Simulation summary

NaCu<sub>3</sub>ZrS<sub>4</sub> (space group P-43m); r2SCAN; formation energy -0.90 eV/atom
In<sub>6</sub>ReO<sub>12</sub> (space group R-3); r2SCAN; formation energy -1.79 eV/atom
CsAu (space group F-43m); r2SCAN; formation energy -0.16 eV/atom
Cs<sub>2</sub>GeI<sub>6</sub> (space group Fm-3m); HSE06; formation energy -0.88 eV/atom
Li3V2O5 (space group Fddd); r²SCAN+U; formation energy -2.46 eV/atom
Ba<sub>4</sub>As<sub>2</sub>O (space group I4mm); HSE06; formation energy -1.65 eV/atom
Sb<sub>4</sub>As<sub>2</sub>Te<sub>3</sub> (space group P-3m1); r²SCAN+rVV10; formation energy -0.04 eV/atom
AgBa2AsO6 (space group I4/m); r2SCAN; formation energy -1.79 eV/atom
Na<sub>2</sub>RuIrO<sub>6</sub> (space group C2/m); r²SCAN+rVV10; formation energy -1.31 eV/atom
Cs<sub>2</sub>GdMn(CN)<sub>6</sub> (space group Fm-3m); r2SCAN; formation energy -0.49 eV/atom
Sr<sub>2</sub>BiFeO<sub>6</sub> (space group Fm-3m); r²SCANh; formation energy -2.11 eV/atom
CeW<sub>4</sub>O<sub>13</sub> (space group I4/mmm); r2SCAN; formation energy -2.42 eV/atom
Fe<sub>2</sub>Mo<sub>3</sub>O<sub>8</sub> (space group Cm); r²SCAN+U; formation energy -1.68 eV/atom
Zr<sub>5</sub>Sb<sub>3</sub>As (space group P6<sub>3</sub>/mcm); r2SCAN; formation energy -0.94 eV/atom
CePdF<sub>6</sub> (space group Fm-3m); r2SCAN; formation energy -2.97 eV/atom
Gd<sub>4</sub>C<sub>2</sub>NF (space group R-3m); r2SCAN; formation energy -1.38 eV/atom